DFT results

* triclinic PtTa₂Te₆ (P1̄): r2SCAN+D3(BJ) lattice parameter along the a axis 3.673 Å, lattice parameter b 8.057 Å, c 8.763 Å, density 8.993 g/cm³, average nearest-neighbor distance 2.721 Å, average nearest-neighbor distance around Pt (CN = 6) 2.676 Å
* tetragonal Fe₂Ni₂PdPt (P4/mmm): r²SCAN magnetic moment 1.37 μ_B/atom
* Ge4SSe3 (Pc), Sb substituting for Se (site 2 of 3), 1 in 12: r2SCAN+rVV10 lattice parameter along the a axis 5.925 Å, lattice parameter b 10.81 Å, c 5.915 Å, average bond length at the dopant site (3 nearest neighbors) 2.703 Å, atomic volume change ΔΩ/Ω0 0.401 %
* monoclinic BiSb₃Sn₂Te₈ (Cm), neutral Sb vacancy (site 2 of 3), 42-atom simulation cell, with respect to the elemental phases: SevenNet-l3i5 (machine-learned potential) (remark: doubtful: it includes the strain energy of another functional's geometry) defect formation energy 0.72 eV